{"compound": "bare TiN(100)", "system": "reaction [C2H3O2]* + WF6 → F* + [C2H3O2]WF5* at a full inhibitor layer of acetic acid (bound by AcOH → C2H3O2* + ½ H2; 5.6 per nm²), 1.78 nm² cell", "method": "r2SCAN+rVV10", "remark": "an unconfirmed saddle", "reacting W···O separation at the transition state [Å]": 2.00, "reacting F···Ti separation at the transition state [Å]": 1.86, "reacting W···F separation at the transition state [Å]": 2.43, "reacting O···Ti separation at the transition state [Å]": 3.65}
{"compound": "gaseous CHFI2", "system": "name: fluorodiiodomethane", "method": "ωB97M-V//ωB97X-D3(BJ)", "energy change on relaxation and rearrangement of the cation after vertical ionization [eV]": -0.33, "E(anion//anion) − E(anion//neutral) [eV]": -0.83}
{"compound": "chlorine-terminated m-HfO₂(1̄11) with a Cl surface density of 9.2 nm⁻²", "system": "reaction HfBr3* + Cl* → Hf vacancy + HfClBr3(g) at a top Hf atom (originally bonded to 4 O and 3 Cl), surface unit cell of 1.31 nm²", "method": "rev-vdW-DF2//r2SCAN+rVV10", "remark": "not checked against measurements; includes the strain of a crowded layer; may include a rearrangement of the surface", "etch product desorption energy [eV]": 1.12}
{"compound": "N on O's site in amorphous In-Ga-Zn oxide (In:Ga:Zn = 5:1:6)", "system": "at an O site originally bonded to In at 2.03 Å, Zn at 2.05 Å, In at 2.09 Å, Zn at 2.44 Å", "method": "HSE", "remark": "a learned potential made the glass; not checked against measurements, and a related check on crystals missed; one site in one model", "(−/+) CTL above the VBM [eV]": 1.90}